At the r2SCAN level, the point defect Bi_{Pt} in Cu3Au-type InPt3 (doped with 4.17% bismuth) shows a density of states within about 0.4 eV of the Fermi level of 0.483 states/eV per atom.

At the r²SCAN+SOC level, Au8Ti (I4/mmm, tetragonal) shows a density of states within about 0.4 eV of the Fermi level of 0.647 states/eV per atom.

According to TM, the point defect W_{Nb} in Rh2NbTa5 (P-4m2, tetragonal) (1-in-4 replacement) has a density of states within about 0.4 eV of the Fermi level of 0.731 states/eV per atom.

According to HSE12, AlCr8Ta2Hf (P3m1, trigonal) has a density of states within about 0.4 eV of the Fermi level of 0.396 states/eV per atom.

At the r2SCAN level, the point defect Ta_{Ti} in Ni3Sn-type InTi3 (1-in-18 replacement) shows a density of states within about 0.4 eV of the Fermi level of 1.056 states/eV per atom.

At the PBEsol level, the neutral point defect Mg_{Sn} in SnCuAu4Mg2 (R-3m, rhombohedral) (32-atom host supercell) shows a density of states within about 0.4 eV of the Fermi level of 0.283 states/eV per atom.

According to rev-vdW-DF2, NbZr3HfS10 (P3m1, trigonal) has a density of states within about 0.4 eV of the Fermi level of 0.221 states/eV per atom.

According to HSE03, AuPtNb10 (P-1, triclinic) has a density of states within about 0.4 eV of the Fermi level of 0.731 states/eV per atom and an energy of mixing from Nb5Pt and Nb5Au in the C2/m structure of 2.931 meV/atom.

At the PBEsol level, the neutral point defect Zn_{Sc} in ZnPt2Sc (I4/mmm, tetragonal) (32-atom host supercell) shows a density of states within about 0.4 eV of the Fermi level of 0.293 states/eV per atom.

At the r2SCAN level, the neutral point defect Va_{Ag} (site 1 of 2) in CuAg2SiS4 (I-4, tetragonal) (32-atom host supercell) (remark: doubtful: the average over energy may be far from the value at the Fermi level itself, and can even change the other way) shows a density of states within about 0.4 eV of the Fermi level of 0.622 states/eV per atom.

According to PBEsol, the point defect Al_{Si} (site 10 of 10) in Sn2Si5 (P1, triclinic) (1-in-20 replacement) has a density of states within about 0.4 eV of the Fermi level of 0.127 states/eV per atom.

At the LDA level, Ga2Al4N3As3 (P3m1) shows a density of states within about 0.4 eV of the Fermi level of 0.088 states/eV per atom.

At the PBEsol level, the neutral point defect Sc_{Se} in Sc5Se4S (I4/m, tetragonal) (30-atom host supercell) shows a density of states within about 0.4 eV of the Fermi level of 0.632 states/eV per atom.

According to vdW-DF-cx, Ta substituting for Cr in C15 NbCr2 (Fd-3m) (1 in 16) has a density of states within about 0.4 eV of the Fermi level of 1.064 states/eV per atom.

According to r2SCAN, SrCuSi2 (P21/m) has a density of states within about 0.4 eV of the Fermi level of 0.269 states/eV per atom.

At the PBEsol level, the neutral point defect Ir_{i} in Al5Ir (I4/mcm, tetragonal) (48-atom host supercell) shows a density of states within about 0.4 eV of the Fermi level of 0.305 states/eV per atom.

At the LDA level, Cu substituting for Ni in Mo4Ni3 (P6/mmm) (8.33% Cu) shows a density of states within about 0.4 eV of the Fermi level of 1.074 states/eV per atom.

At the r2SCAN level, Sr substituting for Ca (3-fold site) in Ca5Au2 (P-1) (1 in 20) shows a density of states within about 0.4 eV of the Fermi level of 0.783 states/eV per atom.

According to PBEsol, a neutral Zr vacancy (17-fold site) in Zr5Pb3O (P63/mcm) (36-atom cell) has a density of states within about 0.4 eV of the Fermi level of 0.553 states/eV per atom.

At the r2SCAN level, Al6Ni6Pt2RuCo (Imm2, orthorhombic) shows a density of states within about 0.4 eV of the Fermi level of 0.601 states/eV per atom and an energy of mixing from CoPtNi3Al3 and RuPtNi3Al3 in the Amm2 structure of 0.353 meV/atom.

At the r²SCAN+SOC level, Bi2Sc3Se (C2/m, monoclinic) shows a density of states within about 0.4 eV of the Fermi level of 0.459 states/eV per atom.

According to r2SCAN, BiAu4Pd3 (I4/mmm, tetragonal) has a density of states within about 0.4 eV of the Fermi level of 0.411 states/eV per atom.

At the r2SCAN level, the point defect In_{Mg} in AgLaMgCa (P4mm, tetragonal) (1-in-8 replacement) shows a density of states within about 0.4 eV of the Fermi level of 0.807 states/eV per atom.

According to HLE17, the point defect Se_{S} in B1 yttrium monosulfide (doped with 12.5% selenium) has a density of states within about 0.4 eV of the Fermi level of 0.457 states/eV per atom.